formula	space group	system	functional	remark	log10 of the vacancy-to-host-atom ratio at which half of the sulfur is trapped at 100 °C	log10 of the vacancy-to-host-atom ratio at which half of the sulfur is trapped at 400 °C	log10 of the vacancy-to-host-atom ratio at which half of the sulfur is trapped at 800 °C
Ru	P6₃/mmc	S–vacancy complex	PBEsol on rescaled r²SCAN geometries	not checked against measurements; the small cell strains the interstitial, raising its energy	-73.9	-41.9	-27.0
RuO₂ (ruthenium oxide)	P4₂/mnm	S bound to the O vacancy	RPBE on rescaled r²SCAN geometries	not checked against measurements; run without spin, though r2SCAN would give the crystal moments	-58.8	-32.8	-20.7